## ordered Ga0.125Al0.875N (Cm, #8), Nb_Al, ordered alloy, Wyckoff position 4b, coordinated by 4 N at an average distance of 1.89 Å
DD-RSH-CAM results
d_min(Nb–N), q = -1: 2.08 Å
displacement of Nb from the lattice site in charge state -1: 0.18 Å